Computed values

When PdPb2Bi2 in P4/nmm is calculated with DFT-PBEsol, the ω_ln including spin–orbit interaction is 5.0 meV, the London penetration depth λ_L in the clean limit, including SOC is 58 nm, the coherence length ξ of the defect-free superconductor with spin-orbit interaction is 68 nm, the relative width of the superconducting gap distribution on the Fermi surface (SOC included) is 17 % and the λ⟨ω²⟩ with SOC is 50 meV².

When OsSb3 in Im-3 is calculated with DFT-PBEsol, the ω_ln including spin–orbit interaction is 11.0 meV, the London penetration depth λ_L in the clean limit, including SOC is 165 nm, the coherence length ξ of the defect-free superconductor with spin-orbit interaction is 15 nm, the relative width of the superconducting gap distribution on the Fermi surface (SOC included) is 15 % and the λ⟨ω²⟩ with SOC is 165 meV².